## zinc-blende cadmium sulfide, ε_biax = -0.75% in the (110) plane
GW (G₀W₀@PBE) results
theoretical energy band gap: 1.92 eV
experiment: unstrained CdS (sphalerite, F-43m): band gap 2.42 eV (298 K)